Computed values

aqueous [Ti(C2O4)2(H2O)3], pentagonal bipyramidal, singlet, ligand bound by 4 carboxyl O; ligand, in any protonation state: oxalate / B3LYP-D4/C-PCM with no outer waters / harmonic frequency of the highest-energy normal mode 3812 cm-1
aqueous [Ru(C2H8N2)(OH)(H2O)3]⁺, octahedral, singlet, ligand bound by 2 amine N; ligand, in any protonation state: ethylenediamine / B3LYP-D4/C-PCM with no outer waters / harmonic frequency of the highest-energy normal mode 3823 cm-1
CeO(C$_2$H$_5$NO$_2$)(H$_2$O)$_5$²⁺ (aq), pentagonal bipyramidal, singlet, ligand bound by 1 carboxyl O, protonated at amine N; ligand, in any protonation state: glycinate / B3LYP-D4/C-PCM with no outer waters / harmonic frequency of the highest-energy normal mode 3837 cm-1
[Pt(C$_2$O$_4$)(OH)$_2$(H$_2$O)$_2$] dissolved in water, octahedral, singlet, ligand bound by 2 carboxyl O; ligand, in any protonation state: oxalate / B3LYP-D4/C-PCM with no outer waters / harmonic frequency of the highest-energy normal mode 3762 cm-1